Simulation summary

the gas-phase dissociative electron attachment e⁻ + MgCp(CF3) → Mg(CF3)⁻ + Cp | B2GP-PLYP-D3(BJ)//ωB97X-D3(BJ) (remark: not checked against measurements) | thermochemical threshold energy at 0 K 2.15 eV
surface reaction Mo(PF3)2* → Mo(PF3)* + PF3* on tetragonal MoSi2(110) (Mo/Si termination) | optB88-vdW//rev-vdW-DF2 (remark: this method puts whole depositions too far uphill; a ligand is bound by another atom than usual) | reaction energy (each species adsorbed separately) -0.21 eV
gaseous Nb(O)H3, name: trihydridooxoniobium | binary-encounter-Bethe (BEB) theory on G0W0 levels//ωB97X-D3(BJ) (remark: not checked against measurements) | peak total electron-impact ionization cross section 7.62 Å² | electron energy at the peak of the ionization cross section 76 eV
Ru_2 on low-temperature (α) cristobalite SiO2(101), 4.9 Cl·nm⁻², most stable 3D or vertical isomer | r2SCAN+rVV10 | shortest Ru-Ru distance within the cluster 2.10 Å | shortest distance to a surface Cl atom 2.79 Å | net Bader charge on the cluster 0.05 e | net Hirshfeld spin moment on the cluster 4.0 μB | adhesion energy against the free cluster frozen in this shape (positive if bound) 0.48 eV
Si(111), with one OH on each top Si atom, band of the O-H stretch of hydrogen-bonded OH bonded to Si (one mode per cell) at the reacting site after the step O-H* + HfCl4 → O-HfCl3* + HCl, 1.2 nm² cell | DFT (PBEsol) (remark: an idealized termination; the product may have lower forms) | mean length of the stretching bonds 0.990 Å
V atom dissolved interstitially in amorphous Ta50N32O18, relaxed from the largest voids, site-averaged | r2SCAN meta-GGA (remark: not checked against measurements; a learned potential made the glass; an estimate, as the glass settled further at some sites) | solution energy (against bulk V) -0.08 eV
monoclinic zirconia, C substituting for O paired with C substituting for O (C_O–C_O), charge -1, spin 1/2, on the O site with 4 Zr at a mean 2.21 Å and the O site with 3 Zr at a mean 2.09 Å, about C1 symmetry, nucleus: Zr with 6 O at 2.08 to 2.29 Å and 1 C at 2.38 Å, 3.72 Å from the atom with the most spin | PBEsol on HSE06 geometries (remark: hardly checked against measurements for such a metal; this charge is never the stable one; much of the isotropic part may be the PAW potential's error; the isotropic part is numerically unsure by about 3 MHz; the orbital term is left out, and may be large; the isotropic part lacks core polarization) | isotropic ⁹¹Zr hyperfine coupling a 1.05 MHz
cubic carbon in Fd-3m, No. 227, Rh on a lattice site (Rh_C), overall spin moment 0 μB when the defect charge is +1, 1 μB when it is 0 | HISS | mass-weighted displacement ΔQ between the charge states (+1/0) 1.48 amu^½ Å | largest displacement of an atom between the charge states (+1/0) 0.14 Å
*MoBr4 → *MoBr3 + *Br on Mo(110) predosed with hydrogen to 10.7 atoms nm⁻², 1.12 nm² surface supercell | harmonic transition-state theory on RPBE//rev-vdW-DF2 (remark: it may split as it lands; may be too fast, as any rise to the separated fragments isn't counted) | log10 of the forward rate constant in s⁻¹ (200 °C) 6.3 | log10 of the forward rate constant in s⁻¹ (300 °C) 7.3 | log10 of the forward rate constant in s⁻¹ (400 °C) 8.1
normal Hf–O bond near the HfO2/Si interface on the (001) face, 1.7 Å into the amorphous HfO2 from interface 1, the upper (001) face of Si against HfO2, total charge 0, reaction: among the atoms of Hf-O + HF, a step that breaks Si-O, O-Hf, O-H and Hf-F and forms Si-F, O-H and O-Hf | r2SCAN+rVV10 + transition-state theory with a kT/h prefactor (remark: one path at one site in one model; a more direct path may be much lower; an end point may not be fully relaxed; not checked against measurements) | log10 of the zero-point-corrected forward rate per second (at 125 °C) -17.2 | log10 of the zero-point-corrected forward rate per second (at 400 °C) -4.7 | log10 of the zero-point-corrected reverse rate per second (at 125 °C) 2.0 | log10 of the zero-point-corrected reverse rate per second (at 400 °C) 6.7
reaction Ni(CH2CHCH2)(Cp)* → Ni(Cp)* + CH2CHCH2* on Si-terminated NiSi2(111) precovered with 2.6 N(CH3)2 per nm², 1.15 nm² surface supercell | optB88-vdW//rev-vdW-DF2 (remark: the same calculation in rev-vdW-DF2 missed its lab check on clean surfaces' barriers) | activation barrier from the adsorbed reactant 0.27 eV | energy of the transition state relative to the gas-phase reactant -1.22 eV | energy of the transition state less that on the clean surface, both relative to the gas 0.37 eV
amorphous oxide of Ga and Zn in the atomic ratio 1:1, Zn atom (bonded to 4 O; 2.66 Å from the defect) at interstitial H (charge -1; as a hydroxyl; nearest metals Ga at 2.3 Å, Zn at 2.4 Å, Zn at 2.6 Å, Zn at 2.7 Å and Zn at 2.9 Å) | r2SCAN meta-GGA (remark: not checked against measurements; a learned potential made the glass; metals trap two of the electrons; without the cell's charged background, about 0.2 eV higher per unit of positive charge; with the core hole its sign may differ) | initial-state Zn 1s binding-energy shift (relative to its element's mean in the defect-free film) 0.26 eV | initial-state Zn 1s binding-energy shift (relative to the same atom without the defect) 0.23 eV
porous organosilica glass (SiCOH) with Me/Si = 2/3 (simulation cell: Si27C18O45H54), reaction Si-O + CH3OH → Si-OCH3 + H-O of one molecule with one Si-O bond, for one representative 1.61 Å Si–O bond, attacked Si coordinated by 4 O, leaving O by 2 Si, Si–O–Si angle 143° | r2SCAN on r2SCAN+rVV10 geometries (remark: the same calculation in r2SCAN+rVV10 missed its lab check on reaction energies; the glass is a bond-switching model) | reaction energy (from the free gas and the empty glass, negative if favourable) 0.29 eV
ferroelectric o-phase (Pca21) Hf0.5Zr0.5O2 (001) layer between two grounded O-terminated RuO2 (100) contacts, 8 cation planes thick, ordered alloy, rutile RuO2 strained to fit the film, abrupt single-domain model, polarization counted from cubic fluorite, with 1 O removed for each outermost cation at its top interface, polarized away from the top interface | r2SCAN+rVV10 (remark: not checked against measurements; an electrode reconstructed; sensitive to spin; sensitive to spin in the reference capacitor; the reference film became distorted at an interface) | shift of the top interface's electron barrier from the stoichiometric interface's -1.50 eV
formerly bare Cu2O(111) after exchanging 4.8 O per nm² for Cl at 2 Cl per O, surface unit cell of 1.24 nm² | r2SCAN+rVV10 (remark: a rebuilt layer, which a real surface needn't reach) | mean Bader charge (added Cl bonded to 2 Cu) -0.53 e | mean Cl-Cu bond length (added Cl bonded to 2 Cu) 2.141 Å
amorphous oxide of In and Ga in the atomic ratio 1:5, Ga atom (with a share of the trapped electrons; neighbours O at 1.89, 1.95 and 1.98 Å; nearest metal Ga at 2.59 Å; 1.41 Å from the defect) at an O vacancy (charge 0; the missing O was bonded to 3 Ga; nearest metals Ga at 1.4 Å, Ga at 1.6 Å, Ga at 2.8 Å, Ga at 3.2 Å and Ga at 3.4 Å) | HSE06 on r2SCAN geometries (remark: such values missed their lab check; a learned potential made the glass) | quadrupole coupling C_Q of ⁷¹Ga -21.7 MHz | field-gradient asymmetry η 0.66